BaBi2O6 (barium bismuth oxide) (space group P-31m) / PBEsol, with HSE06's band energies / μ(m*_DOS/m0)^(3/2) for electrons 16 cm² V⁻¹ s⁻¹ / μe ∥ c in a uniaxial crystal 34 cm² V⁻¹ s⁻¹
Sr2GaGeP (space group P21/m) / HSE06 / calculated Eg^dir 0.88 eV
MnO2 (space group I4/m) / HSE06 / HSE06 BTE mean free path Λ50 at 50% thermal conductivity accumulation at 300 K 162.6 nm / 4-phonon scattering normalised by total scattering for heat-transporting modes at 300 K (phonon Boltzmann equation, HSE06 hybrid DFT) 2.4 % / fraction of bulk lattice thermal conductivity retained at a grain size of 50 nm at 300 K (HSE06) 31.4 %
La3AlS6 (space group Cmc21) / r²SCAN+rVV10 / bulk modulus B0 64 GPa